a collision-limit estimate on ωB97M(2)//PBE0-D3(BJ) gives the gas-phase reaction As(iPr)Cl2 → AsCl2 + iPr (remark: not checked against measurements) a log₁₀ of the upper-bound high-pressure-limit rate coefficient in s⁻¹ at 200 °C of -8.5, a log₁₀ of the upper-bound high-pressure-limit rate coefficient in s⁻¹ at 300 °C of -3.6 and a log₁₀ of the upper-bound high-pressure-limit rate coefficient in s⁻¹ at 400 °C of -0.2.
a collision-limit estimate on ωB97M-V//PBE0-D3(BJ) predicts that the gas-phase reaction Co(thd)2 → Co(thd) + thd (thd: 2,2,6,6-tetramethyl-3,5-heptanedionato) (remark: not checked against measurements) has a log₁₀ of the upper-bound high-pressure-limit rate coefficient in s⁻¹ at 200 °C of -28.3, a log₁₀ of the upper-bound high-pressure-limit rate coefficient in s⁻¹ at 300 °C of -19.6 and a log₁₀ of the upper-bound high-pressure-limit rate coefficient in s⁻¹ at 400 °C of -13.4.
a collision-limit estimate on ωB97M-V//PBE0-D3(BJ) predicts that the gas-phase reaction GeMe3(NHEt) → GeMe3 + NHEt (remark: not checked against measurements) has a log₁₀ of the upper-bound high-pressure-limit rate coefficient in s⁻¹ at 200 °C of -18.3, a log₁₀ of the upper-bound high-pressure-limit rate coefficient in s⁻¹ at 300 °C of -11.8 and a log₁₀ of the upper-bound high-pressure-limit rate coefficient in s⁻¹ at 400 °C of -7.2.
a collision-limit estimate on PBE0-D3(BJ) predicts that the gas-phase reaction AlMe2(NiPr2) → AlMe2 + NiPr2 (remark: not checked against measurements) has a log₁₀ of the upper-bound high-pressure-limit rate coefficient in s⁻¹ at 200 °C of -20.4, a log₁₀ of the upper-bound high-pressure-limit rate coefficient in s⁻¹ at 300 °C of -13.4 and a log₁₀ of the upper-bound high-pressure-limit rate coefficient in s⁻¹ at 400 °C of -8.5.
a collision-limit estimate on CCSD(T)//PBE0-D3(BJ) gives the gas-phase reaction Si(NEtMe)(OMe)3 → Si(NEtMe)(OMe)2 + OMe (remark: not checked against measurements) a log₁₀ of the upper-bound high-pressure-limit rate coefficient in s⁻¹ at 200 °C of -37.6, a log₁₀ of the upper-bound high-pressure-limit rate coefficient in s⁻¹ at 300 °C of -27.7 and a log₁₀ of the upper-bound high-pressure-limit rate coefficient in s⁻¹ at 400 °C of -20.7.
a collision-limit estimate on CCSD(T)//PBE0-D3(BJ) gives the gas-phase reaction WOCl4(NCMe) → WOCl4 + MeCN (NCMe: acetonitrile) (remark: not checked against measurements) a log₁₀ of the upper-bound high-pressure-limit rate coefficient in s⁻¹ at 200 °C of 9.6, a log₁₀ of the upper-bound high-pressure-limit rate coefficient in s⁻¹ at 300 °C of 10.9 and a log₁₀ of the upper-bound high-pressure-limit rate coefficient in s⁻¹ at 400 °C of 11.7.
a collision-limit estimate on r2SCAN-D4//PBE0-D3(BJ) gives the gas-phase reaction ZnCl(NEtMe) → Zn(NEtMe) + Cl (remark: not checked against measurements) a log₁₀ of the upper-bound high-pressure-limit rate coefficient in s⁻¹ at 200 °C of -31.9, a log₁₀ of the upper-bound high-pressure-limit rate coefficient in s⁻¹ at 300 °C of -23.3 and a log₁₀ of the upper-bound high-pressure-limit rate coefficient in s⁻¹ at 400 °C of -17.3.
a collision-limit estimate on PBE0-D3(BJ) gives the gas-phase reaction Hf(OMe)3(SH) → Hf(OMe)3 + SH (remark: not checked against measurements) a log₁₀ of the upper-bound high-pressure-limit rate coefficient in s⁻¹ at 200 °C of -24.1, a log₁₀ of the upper-bound high-pressure-limit rate coefficient in s⁻¹ at 300 °C of -16.5 and a log₁₀ of the upper-bound high-pressure-limit rate coefficient in s⁻¹ at 400 °C of -11.2.
a collision-limit estimate on CCSD(T)//PBE0-D3(BJ) predicts that the gas-phase reaction Hf(NH2)(OMe)3 → Hf(NH2)(OMe)2 + OMe (remark: not checked against measurements) has a log₁₀ of the upper-bound high-pressure-limit rate coefficient in s⁻¹ at 200 °C of -36.1, a log₁₀ of the upper-bound high-pressure-limit rate coefficient in s⁻¹ at 300 °C of -26.4 and a log₁₀ of the upper-bound high-pressure-limit rate coefficient in s⁻¹ at 400 °C of -19.6.
a collision-limit estimate on CCSD(T)//PBE0-D3(BJ) predicts that the gas-phase reaction WOF4 → WOF3 + F (remark: not checked against measurements) has a log₁₀ of the upper-bound high-pressure-limit rate coefficient in s⁻¹ at 200 °C of -40.8, a log₁₀ of the upper-bound high-pressure-limit rate coefficient in s⁻¹ at 300 °C of -30.5 and a log₁₀ of the upper-bound high-pressure-limit rate coefficient in s⁻¹ at 400 °C of -23.2.
a collision-limit estimate on ωB97M-V//PBE0-D3(BJ) predicts that the gas-phase reaction B(SiH3)3 → B(SiH3)2 + SiH3 (remark: not checked against measurements) has a log₁₀ of the upper-bound high-pressure-limit rate coefficient in s⁻¹ at 200 °C of -19.9, a log₁₀ of the upper-bound high-pressure-limit rate coefficient in s⁻¹ at 300 °C of -13.3 and a log₁₀ of the upper-bound high-pressure-limit rate coefficient in s⁻¹ at 400 °C of -8.7.
a collision-limit estimate on PBE0-D3(BJ) predicts that the gas-phase reaction ZnCl(OPh) → ZnCl + OPh (remark: not checked against measurements) has a log₁₀ of the upper-bound high-pressure-limit rate coefficient in s⁻¹ at 200 °C of -11.5, a log₁₀ of the upper-bound high-pressure-limit rate coefficient in s⁻¹ at 300 °C of -6.3 and a log₁₀ of the upper-bound high-pressure-limit rate coefficient in s⁻¹ at 400 °C of -2.6.
a collision-limit estimate on PBE0-D3(BJ) gives the gas-phase reaction MnCp(CO)2(PH3) → MnCp(CO)(PH3) + CO (remark: not checked against measurements) a log₁₀ of the upper-bound high-pressure-limit rate coefficient in s⁻¹ at 200 °C of -2.0, a log₁₀ of the upper-bound high-pressure-limit rate coefficient in s⁻¹ at 300 °C of 1.6 and a log₁₀ of the upper-bound high-pressure-limit rate coefficient in s⁻¹ at 400 °C of 4.2.
a collision-limit estimate on ωB97M(2)//PBE0-D3(BJ) predicts that the gas-phase reaction BiMe2(OH) → BiMe2 + OH (remark: not checked against measurements) has a log₁₀ of the upper-bound high-pressure-limit rate coefficient in s⁻¹ at 200 °C of -16.8, a log₁₀ of the upper-bound high-pressure-limit rate coefficient in s⁻¹ at 300 °C of -10.9 and a log₁₀ of the upper-bound high-pressure-limit rate coefficient in s⁻¹ at 400 °C of -6.7.
a collision-limit estimate on PBE0-D3(BJ) predicts that the gas-phase reaction COF2 → COF + F (remark: not checked against measurements) has a log₁₀ of the upper-bound high-pressure-limit rate coefficient in s⁻¹ at 200 °C of -37.7, a log₁₀ of the upper-bound high-pressure-limit rate coefficient in s⁻¹ at 300 °C of -28.0 and a log₁₀ of the upper-bound high-pressure-limit rate coefficient in s⁻¹ at 400 °C of -21.2.
a collision-limit estimate on r2SCAN-D4//PBE0-D3(BJ) gives the gas-phase reaction InCl2(OEt) → InCl(OEt) + Cl (remark: not checked against measurements) a log₁₀ of the upper-bound high-pressure-limit rate coefficient in s⁻¹ at 200 °C of -22.1, a log₁₀ of the upper-bound high-pressure-limit rate coefficient in s⁻¹ at 300 °C of -15.2 and a log₁₀ of the upper-bound high-pressure-limit rate coefficient in s⁻¹ at 400 °C of -10.4.